DFT results

crystal, space group, system, functional, result
TaWSiGe3, "C2, #5", in the WHfSiGe3 lattice, MS0, D(E) averaged from about 0.2 eV below to about 0.2 eV above EF 0.457 states/eV per atom
MnP-type PdSi, "Pnma, #62", external pressure of 3 GPa, HSE06, D(E) averaged from about 0.2 eV below to about 0.2 eV above EF 0.188 states/eV per atom
Ti6AlGaN2, Amm2, on the lattice of Zr6AlGaN2, r2SCAN, D(E) averaged from about 0.2 eV below to about 0.2 eV above EF 0.715 states/eV per atom
ZnPb2Te3, "Immm, #71", -, PBEsol, D(E) averaged from about 0.2 eV below to about 0.2 eV above EF 0.140 states/eV per atom
W4Nb5, "I4/mmm, #139", -, PBEsol, D(E) averaged from about 0.2 eV below to about 0.2 eV above EF 0.748 states/eV per atom
Al3Fe5, "Cmmm, #65", +1.5% axial strain along [001] at fixed cross-section, BEEF-vdW, D(E) averaged from about 0.2 eV below to about 0.2 eV above EF 1.171 states/eV per atom; electron spin polarization in an energy window around EF -58.65 %; largest atomic spin magnetic moment 2.467 μB
Hf3Pd2Al3, P-62m, -, r2SCAN+SOC, D(E) averaged from about 0.2 eV below to about 0.2 eV above EF 0.530 states/eV per atom
Ag2CuIn4, C2/m, at 1 GPa, SG4, D(E) averaged from about 0.2 eV below to about 0.2 eV above EF 0.357 states/eV per atom
TaWIrNi5, Amm2, -, HSE06, D(E) averaged from about 0.2 eV below to about 0.2 eV above EF 0.333 states/eV per atom
TiSe2, "P63mc, #186", -2% (0001) biaxial strain, MS1, D(E) averaged from about 0.2 eV below to about 0.2 eV above EF 0.261 states/eV per atom
Ni2Pd2CoMn, "P2/m, #10", -0.75% [010] uniaxial strain, PBEsol, D(E) averaged from about 0.2 eV below to about 0.2 eV above EF 1.103 states/eV per atom; electron spin polarization in an energy window around EF -27.52 %; largest atomic spin magnetic moment 3.210 μB; E(ε) − E(0) 0.435 meV/atom; uniaxial stress σ (positive in tension) -1.539 GPa
tetragonal MoO2, -, +1.5% (110) biaxial strain, AM05, D(E) averaged from about 0.2 eV below to about 0.2 eV above EF 0.425 states/eV per atom; electron spin polarization in an energy window around EF 39.01 %; largest atomic spin magnetic moment 1.788 μB